DFT results

| Compound | Symmetry | System | Functional | Remark | Vacuum work function [eV] |
|---|---|---|---|---|---|
| Pd₆AuIn₈ | R3̄ | (112̄0) surface plane, film 7.8 angstroms in thickness | DFT-r2SCAN | - | 4.4 |
| YNiCuSi₂ | I4̄m2 | (100) surface plane, film 7.9 angstroms in thickness | DFT-r2SCAN | - | 4.2 |
| Sc6PtSe5 | C2/m | (010) surface, 17.2 Å film | DFT-r2SCAN | - | 3.0 |
| Mo₃Ru₂Ni | P6̄m2 | (112̄0) surface plane, film 8.2 angstroms in thickness | DFT-HSE06 | - | 4.1 |
| CrAl₂ | - | (001) thin film, around 12 angstroms thick, outermost aluminum swapped out for magnesium | HSEsol | doubtful | 4.0 |
| Ta₅W₄Ru | - | (110) thin film, around 9 angstroms thick, outermost ruthenium swapped out for nickel | DFT-PBEsol | - | 4.8 |
| ZrTi3C2S2 | P3m1 | (11-20) surface, 4.8 Å film | DFT-PBEsol | - | 3.7 |
| RuNi₄Ga₅ | P4/mmm | (110) surface plane, film 8.3 angstroms in thickness | r²SCAN-L | - | 4.7 |
| CaPd₂GeSi | I4mm | (100) surface plane, film 6.3 angstroms in thickness | DFT-r2SCAN | - | 3.9 |
| LaRu₂Si₂N | I4/mmm | (100) surface plane, film 4.1 angstroms in thickness | DFT-HSE06 | - | 4.3 |
| Pt₃Ni₅ | P4/mmm | (110) surface plane, film 9.4 angstroms in thickness | DFT-PBEsol | - | 5.4 |
| La2Pd6Sn | P-3m1 | (10-10) surface, 9.9 Å film | rev-vdW-DF2 | - | 3.5 |